Calculated properties

gas-phase reaction CrCp2 + H2O → CrCp(OH) + CpH; transition-state theory on CCSD(T)//PBE0-D3(BJ) (remark: not checked against measurements; a ground state's spin is unsure; the program warned about an electronic state; the products need a change of spin; the barrier from the reactants' complex may be much higher); base-10 logarithm of the per-molecule reaction rate in s⁻¹ at 200 °C and p(co-reactant) = 100 Pa: -14.0; base-10 logarithm of the per-molecule reaction rate in s⁻¹ at 300 °C and p(co-reactant) = 100 Pa: -11.1; base-10 logarithm of the per-molecule reaction rate in s⁻¹ at 400 °C and p(co-reactant) = 100 Pa: -9.0
the gas-phase reaction In(iPr-amd)3 + H2O → In(OH)(iPr-amd)2 + HiPr-amd, iPr-amd: N,N'-diisopropylacetamidinato; transition-state theory on ωB97M(2)//PBE0-D3(BJ) (remark: not checked against measurements; the saddle lies below the separated products; the barrier from the reactants' complex may be much higher); base-10 logarithm of the per-molecule reaction rate in s⁻¹ at 200 °C and p(co-reactant) = 100 Pa: 0.4; base-10 logarithm of the per-molecule reaction rate in s⁻¹ at 300 °C and p(co-reactant) = 100 Pa: 0.7; base-10 logarithm of the per-molecule reaction rate in s⁻¹ at 400 °C and p(co-reactant) = 100 Pa: 0.9
gas-phase reaction NiBr2 + SiH4 → NiHBr + SiH3Br; transition-state theory on CCSD(T)//PBE0-D3(BJ) (remark: not checked against measurements; the saddle lies below the separated products; the program warned about an electronic state; a large T1 diagnostic; oxidative addition wasn't searched); base-10 logarithm of the per-molecule reaction rate in s⁻¹ at 200 °C and p(co-reactant) = 100 Pa: -4.1; base-10 logarithm of the per-molecule reaction rate in s⁻¹ at 300 °C and p(co-reactant) = 100 Pa: -2.6; base-10 logarithm of the per-molecule reaction rate in s⁻¹ at 400 °C and p(co-reactant) = 100 Pa: -1.5
gas-phase reaction VI4 + H2O → VI3(OH) + HI; transition-state theory on CCSD(T)//PBE0-D3(BJ) (remark: not checked against measurements; the program warned about an electronic state; the barrier from the reactants' complex may be much higher); base-10 logarithm of the per-molecule reaction rate in s⁻¹ at 200 °C and p(co-reactant) = 100 Pa: -2.4; base-10 logarithm of the per-molecule reaction rate in s⁻¹ at 300 °C and p(co-reactant) = 100 Pa: -1.4; base-10 logarithm of the per-molecule reaction rate in s⁻¹ at 400 °C and p(co-reactant) = 100 Pa: -0.7